ZrSeS (space group P6_3mc) was studied in r2SCAN+rVV10 shifted to the HSE06 gap, where its theoretical onset above band gap equals 0.62 eV, its onset of direct absorption at 10 per μm equals 2.14 eV, its direct absorption at 589 nm equals 7.4 per μm and its efficiency of an ideal solar cell 0.5 μm thick by direct absorption equals 14.0 %.
Within r2SCAN+rVV10, the rubidium lanthanum chloride Rb3LaCl6 (space group R-3) is found to have a nearest neighbours (La–Cl) of 2.78 Å and a nearest neighbours (Rb–Cl) of 3.20 Å.
the Ag-Al compound Ag5Al6 (space group Cm) was studied in r2SCAN meta-GGA, where its nearest neighbours (Ag–Al) equals 2.73 Å and its nearest neighbours (Al–Al) equals 2.74 Å.
Within r2SCAN meta-GGA, Sc5GeS5 (space group C2/m) is found to have an interband ε2 (3 eV) of 6.8 and an interband ε2 (5 eV) of 6.7.
Zr2Ti4C3Sb3 (space group C2/c) was studied in r2SCAN meta-GGA, where its field gradient Vzz (Zr) equals 1.89 ×10²¹ V/m², its field gradient's asymmetry (Zr) equals 0.34, its quadrupole coupling size (Zr) equals 8.04 MHz and its highest NQR line (Zr) equals 2.36 MHz.
Within r2SCAN meta-GGA, the Nb-Fe-Pt compound Nb6FePt (space group Pm-3) is found to have a nearest neighbours (Nb–Nb) of 2.54 Å, a nearest neighbours (Nb–Fe) of 2.87 Å and a nearest neighbours (Nb–Pt) of 2.88 Å.
the titanium palladium carbide Ti3PdC (space group Imma) was studied in r2SCAN meta-GGA, where its interband ε2 (3 eV) equals 17 and its interband ε2 (5 eV) equals 10.
the yttrium nickel copper phosphide Y2Ni4CuP3 (space group P-4m2) was studied in r2SCAN meta-GGA, where its reflectance (450 nm) equals 41 %, its reflectance (550 nm) equals 42 %, its reflectance (633 nm) equals 51 % and its reflectance (650 nm) equals 52 %.
Within r2SCAN meta-GGA, the Sc-Ni-Al compound ScNi4Al8 (space group I4/mmm) is found to have a volume of 13.8 Å³ per atom.
Within r2SCAN meta-GGA, the Zr-Al-Sn compound Zr4AlSn (space group I422) is found to have a theoretical band gap of 0.00 eV.
the Cr-Fe-Ni compound CrFe2Ni (space group Cmm2) was studied in r2SCAN meta-GGA, where its formation energy equals 0.13 eV per atom.
Within r2SCAN meta-GGA, the rubidium barium magnesium fluoride Rb2BaMgF6 (space group P2_1/c) is found to have an electron mass (at 13° from a) of 0.51 m_e and an electron mass (across that direction) of 0.49 m_e.